First-principles data

With r2SCAN + transition-state theory with r2SCAN vibrations, we obtain for HfSi2 (Cmcm) (0.2 at.% excess Hf) (remark: this method missed its lab check on diffusion in compounds; a lower path may exist) a diffusion activation energy Q of Hf in the c direction at 300 °C (net atomic transport, not tracer) of 2.90 eV, a log10 D_Hf (cm²/s) at 100 °C, ∥ c, net transport, not tracer of -45.0, a log10 D_Hf (cm²/s) at 300 °C, ∥ c, net transport, not tracer of -31.3, a log10 D_Hf (cm²/s) at 400 °C, ∥ c, net transport, not tracer of -27.5, an Arrhenius pre-exponential term for net Hf transport diffusivity along [001], not tracer diffusivity of 2e-06 cm²/s and an activation volume ΔV* of the net-transport diffusion coefficient of Hf along c (not the tracer coefficient) of -1.61 atomic volumes.